Calculated properties

- ordered ZnS₀.₅Se₀.₅ (P3m1), (0001) biaxial strain, ε = +1.5%: GW (G₀W₀@PBE) theoretical E_g 2.79 eV
- CaCu5-type GdCo₅: WC theoretical E_g 0.00 eV
- ScTaInC (P3m1), ordering with P3m1 symmetry, 33% of pairs unlike: LAK theoretical E_g 0.00 eV
- zinc-blende CuCl (F-43m), started as R3m: r2SCAN theoretical E_g 1.13 eV [measured: band gap = 3.39 eV (γ)]